{"compound": "ScNi2In", "space_group": "No. 194", "method": "r2SCAN", "nearest neighbours (Ni–Ni) [Å]": 2.50, "nearest neighbours (Ni–In) [Å]": 2.59, "nearest neighbours (Sc–Ni) [Å]": 2.69}
{"compound": "C28H14Cl2N4", "space_group": "No. 2", "method": "r2SCAN+rVV10", "nearest neighbours (C–H) [Å]": 1.08, "nearest neighbours (C–N) [Å]": 1.17, "nearest neighbours (C–C) [Å]": 1.36, "nearest neighbours (C–Cl) [Å]": 1.72}